| crystal | case | method | remark | result |
|---|---|---|---|---|
| AlN (space group P63mc) doped with 1.3×10²¹ cm⁻³ S (2.78% of the N sublattice) | periodic array of neutral dopants, at the undoped r2SCAN lattice, site symmetry m, no spin-orbit coupling | DFT-r2SCAN | not checked against measurements | computed undoped host band gap 4.882 eV; computed gap between occupied and unoccupied bands of the doped supercell at the sampled k-points 0.851 eV |
| MgZnO2 (Pmc21) with Nb on 6.25% of the Mg sites (1.3×10²¹ cm⁻³) | ordered alloy, periodic array of neutral dopants, at the undoped r2SCAN lattice, no spin-orbit coupling | HSE06 on r2SCAN geometries | not checked against measurements | computed undoped host band gap 3.844 eV |
| AlP (F-43m) with a substitutional cadmium concentration of 1.5×10²¹ cm⁻³ (6.25% of the aluminum sublattice) | periodic array of neutral dopants, at the undoped r2SCAN lattice, no spin-orbit coupling | DFT-r2SCAN | not checked against measurements | computed undoped host band gap 1.933 eV |
| Pmc21 MgZnO<sub>2</sub> doped with 2.6×10^21 cm^-3 Sb on Zn sites (12.5% substitution) | ordered alloy, periodic array of neutral dopants, at the undoped r2SCAN lattice, site symmetry m, no spin-orbit coupling | HSE06 on r2SCAN geometries | not checked against measurements | computed undoped host band gap 3.845 eV |
| bulk SiGe (F-43m) in which 1.56% of the germanium sites are occupied by vanadium (impurity density 3.7×10²⁰ cm⁻³) | ordered alloy, periodic array of neutral dopants, at the undoped r2SCAN lattice, no spin-orbit coupling | LAK on r2SCAN geometries | not checked against measurements | computed undoped host band gap 1.111 eV |
| cubic SrTiO<sub>3</sub> (Pm-3m) doped with Mo on 3.7% of the Ti sites (6.2×10²⁰ cm⁻³) | periodic array of neutral dopants, at the undoped r2SCAN lattice, site symmetry 4/mmm, no spin-orbit coupling | DFT-r2SCAN | not checked against measurements | computed undoped host band gap 2.279 eV |
| 2H-MoSe<sub>2</sub>:Ti (P63/mmc, [Ti] = 6.7×10²⁰ cm⁻³, 4.17% of Mo sites) | bulk layered crystal, periodic array of neutral dopants, at the undoped r2SCAN+rVV10 lattice, no spin-orbit coupling | HSE06 on r2SCAN+rVV10 geometries | not checked against measurements | computed undoped host band gap 1.388 eV |
| Sb-substituted GaN (P63mc, N-site dopant fraction 1.39%, dopant density 6.1×10²⁰ cm⁻³) | periodic array of neutral dopants, at the undoped r2SCAN lattice, no spin-orbit coupling | LAK on r2SCAN geometries | not checked against measurements | computed undoped host band gap 2.699 eV |
| bulk AlP (F-43m) in which 3.12% of the phosphorus sites are occupied by selenium (impurity density 7.6×10²⁰ cm⁻³) | periodic array of neutral dopants, at the undoped r2SCAN lattice, no spin-orbit coupling | TASK on r2SCAN geometries | not checked against measurements | computed undoped host band gap 2.491 eV |
| diamond (space group Fd-3m) doped with 1.56 at.% substitutional antimony on carbon sites (2.8×10²¹ atoms/cm³) | periodic array of neutral dopants, at the undoped r2SCAN lattice, no spin-orbit coupling | DFT-r2SCAN | not checked against measurements | computed undoped host band gap 4.331 eV |
| MgZnO<sub>2</sub> (space group 26, Pmc2₁) with an Al concentration of 6.6×10²⁰ cm⁻³ on Zn sites (3.12% of them) | ordered alloy, periodic array of neutral dopants, at the undoped r2SCAN lattice, no spin-orbit coupling | LAK on r2SCAN geometries | not checked against measurements | computed undoped host band gap 2.854 eV |
| Zn<sub>2</sub>SnO<sub>4</sub> (P<sub>4122</sub>) with 12.5% Ge substitution for Zn (3.1×10²¹ cm⁻³) | periodic array of neutral dopants, site beside 4 O, at the undoped r2SCAN lattice, site symmetry 2, no spin-orbit coupling | HSE06 on r2SCAN geometries | not checked against measurements | computed undoped host band gap 3.228 eV |